r2SCAN+D3(BJ) gives PtNb2S6 [C2/m] ((001) biaxial strain, ε∥ = +2.4%, ε⊥ = 0) an electronic density of states near the Fermi level (within about 0.2 eV) of 0.126 states/eV per atom, an E_strain of 8.213 meV/atom and a mean biaxial stress (tension positive) of 2.862 GPa.